{"formula": "ordered Ti0.75Zr0.25O2", "sg": "Pmm2", "case": "point defect V_O× (site 5 of 6), 48 atoms/cell", "xc": "DFT (PBEsol)", "cell spin magnetic moment [Bohr magnetons]": 2, "maximum spin magnetic moment on a single atom [Bohr magnetons]": 0.359}
{"formula": "2H-MoSe2", "sg": "P63/mmc", "case": "Re substituting for Mo, 1 in 8", "xc": "r2SCAN+D3(BJ)", "remark": "doubtful", "cell spin magnetic moment [Bohr magnetons]": 0.127, "maximum spin magnetic moment on a single atom [Bohr magnetons]": 0.064}
{"formula": "Ge3N4", "sg": "I-43d", "case": "Bi substituting for Ge, 16.7% Bi", "xc": "HSE06 hybrid DFT", "remark": "doubtful", "cell spin magnetic moment [Bohr magnetons]": 0.021, "maximum spin magnetic moment on a single atom [Bohr magnetons]": 0.006}
{"formula": "2H-WS2", "sg": "P63/mmc", "case": "neutral W vacancy, under +2.4% of biaxial strain in the (0001) plane, 24-atom cell", "xc": "r2SCAN+D3(BJ)", "remark": "doubtful: the moment doesn't fit the electron count, so bands are partly filled on this k-mesh", "cell spin magnetic moment [Bohr magnetons]": 1.429, "maximum spin magnetic moment on a single atom [Bohr magnetons]": 0.114}